Simulation summary

crystal	symmetry	method	remark	mean distance from the Cd site to its 4 nearest neighbours [Å]
CdSnO₂	P2₁/m, No. 11	rev-vdW-DF2	-	2.306
CuCdO₂	P3m1, No. 156	DFT-LDA	doubtful	2.129
PbCdSeTe	R3m, No. 160	PBE+D3(BJ)	doubtful	2.813
CdSn5O6	Cm	PBE+D3(BJ)	-	2.341
MgCd5O6	Cm	DFT (PBE)	-	2.227
ordered CdS₀.₂₅Se₀.₇₅	Pm, No. 6	DFT (PBEsol)	-	2.610
ordered CdTe₀.₂₅Se₀.₂₅S₀.₅	Cm, No. 8	r2SCAN meta-GGA	-	2.652
thortveitite-type cadmium pyroarsenate	C2/m, No. 12	DFT (PBEsol)	-	2.257
CdZn₂O₃	C2, No. 5	DFT (PBEsol)	-	2.191
Ba₂CdO₃	C2/c, No. 15	DFT (PBEsol)	-	2.183
ordered CdS₀.₅Se₀.₅	Cm, No. 8	r2SCAN meta-GGA	-	2.604
ordered CdAl₁.₅In₀.₅Se₄	C2, No. 5	DFT (PBEsol)	-	2.644